DFT results

We ran HSE06 on an Au2 Ga1 Y3(110) slab (No. 123) (10.0 Å thick film) and found that its work function is 3.49 eV.
We ran HSE12s on a (100) film of Ir4Al (about 9 Å thick ({310} on the underlying cubic axes)) and found that its work function is 4.80 eV.
When a C1 V3(010) slab (No. 62) (16.4 Å thick film) is calculated with r2SCAN, the work function is 4.01 eV.
When an Al1 B1 Ta1(001) slab (No. 63) (4.6 Å thick film) is calculated with r2SCAN+SOC, the work function is 4.14 eV.
When an In1 Lu2 Ni2(100) slab (No. 127) (7.2 Å thick film) is calculated with PBEsol, the work function is 3.37 eV.
We ran r2SCAN on a B4 Nb3(010) slab (No. 71) (4.9 Å thick film) and found that its work function is 4.41 eV. In the lab, B4 Nb3 (Immm) shows a work function of 3.88 eV (extrapolated to 0 K from linear high-temperature dependence).
We ran vdW-DF-cx on an Ir1 Ta1(001) slab (No. 51) (14.4 Å thick film) and found that its work function is 4.27 eV.
When a C1 La5 S4(110) slab (No. 87) (6.4 Å thick film) is calculated with vdW-DF2, the work function is 3.08 eV.
When an As1 N1 V2(11-20) slab (No. 194) (6.1 Å thick film) is calculated with PBEsol, the work function is 4.40 eV.
When an Au1 Ba1 Mg2(11-20) slab (No. 160) (7.2 Å thick film) is calculated with HSE06, the work function is 2.48 eV.
When a L10 AuCu(101) slab (15.5 Å thick film) is calculated with r2SCAN, the work function is 4.97 eV.
When the (100) surface of Rh2Pt (Pnma) (5.4 Å film) is calculated with r2SCAN+SOC, the work function is 4.95 eV.
We ran PBEsol on a Co5 V1(100) slab (No. 65) (8.7 Å thick film) (remark: doubtful) and found that its work function is 4.71 eV.
We ran PBEsol on the (11-20) surface of YbAgBi (P63mc) (9.6 Å film) and found that its work function is 3.55 eV.
We ran vdW-DF-cx on a (001) slab of Pd1 V1 (~12 Å thick, outermost Pd replaced by Ag) and found that its work function is 4.18 eV.
We ran r2SCAN on a Fe3 Hf4 Mn1(110) slab (No. 123) (6.6 Å thick film) (remark: doubtful) and found that its work function is 4.45 eV.